When SnGe2Si [I-42d] is calculated with strained cells' stresses (r²SCAN), the longitudinal elastic constant supplied to AMSET is 133 GPa.
We ran strained cells' stresses (r²SCAN+rVV10) on ordered Sn0.5Ge0.5Te0.5S0.5 [R3m, no. 160] (temperature: 300, bands: hse06, carriers: holes, doping: 19) and found that its longitudinal elastic constant supplied to AMSET is 68 GPa.
We ran strained cells' stresses (r²SCAN+rVV10) on antimony telluride [C2/m, no. 12] (temperature: 600, bands: hse06, carriers: electrons, doping: 19) and found that its longitudinal elastic constant supplied to AMSET is 49 GPa.
We ran strained cells' stresses (r²SCAN+rVV10) on the gold aluminum tin telluride AuAlSnTe4 [I-4, no. 82] (temperature: 600, bands: hse06, carriers: holes, doping: 19) and found that its longitudinal elastic constant supplied to AMSET is 56 GPa.
We ran strained cells' stresses (r²SCAN) on ordered SrHf0.5Zr0.5N2 [R-3m, no. 166] (temperature: 300, bands: hse06, carriers: electrons, doping: 19) and found that its longitudinal elastic constant supplied to AMSET is 325 GPa.
When AgZnAuSiTe4 [I-4] (temperature: 600, bands: hse06, carriers: holes, doping: 19) is calculated with strained cells' stresses (r²SCAN), the longitudinal elastic constant supplied to AMSET is 77 GPa.
When the cesium aluminum antimonide CsAlSb4 [Pnma, no. 62] (temperature: 600, bands: hse06, carriers: electrons, doping: 19) is calculated with strained cells' stresses (r²SCAN+rVV10), the longitudinal elastic constant supplied to AMSET is 48 GPa.
We ran strained cells' stresses (r²SCAN+rVV10) on palladium dioxide [P-3m1, no. 164] (temperature: 300, bands: hse06, carriers: holes, doping: 20) and found that its longitudinal elastic constant supplied to AMSET is 157 GPa.
We ran strained cells' stresses (r²SCAN+rVV10) on Ag3NbSe4 [P-43m] (temperature: 900, bands: hse06, carriers: electrons, doping: 19) and found that its longitudinal elastic constant supplied to AMSET is 38 GPa.
When the thallium copper oxide TlCuO [I-4m2, no. 119] (temperature: 900, bands: hse06, carriers: electrons, doping: 19) is calculated with strained cells' stresses (r²SCAN+U), the longitudinal elastic constant supplied to AMSET is 45 GPa.
When RhPt3NaCs2Te6 [R-3m, no. 166] (temperature: 300, bands: hse06, carriers: holes, doping: 19) is calculated with strained cells' stresses (r²SCAN+rVV10), the longitudinal elastic constant supplied to AMSET is 58 GPa.
When tetragonal chalcocite (copper(I) sulfide) (temperature: 600, bands: hse06, carriers: holes, doping: 19) is calculated with strained cells' stresses (r²SCAN), the longitudinal elastic constant supplied to AMSET is 146 GPa.
We ran strained cells' stresses (r²SCAN+rVV10) on ZnAg2GeTe4 [Pc, no. 7] (temperature: 900, bands: hse06, carriers: holes, doping: 19) and found that its longitudinal elastic constant supplied to AMSET is 70 GPa.
When Si4TeS2 [Pmn2_1, no. 31] (temperature: 900, bands: hse06, carriers: holes, doping: 19) is calculated with strained cells' stresses (r²SCAN+rVV10), the longitudinal elastic constant supplied to AMSET is 51 GPa.
When ordered RbNaSnSbBr0.5Cl0.5 [R3m, no. 160] is calculated with strained cells' stresses (r²SCAN+rVV10), the longitudinal elastic constant supplied to AMSET is 42 GPa.
When the silver zinc oxide Ag2ZnO2 [P4_12_12, no. 92] (temperature: 900, bands: hse06, carriers: electrons, doping: 19) is calculated with strained cells' stresses (r²SCAN), the longitudinal elastic constant supplied to AMSET is 143 GPa.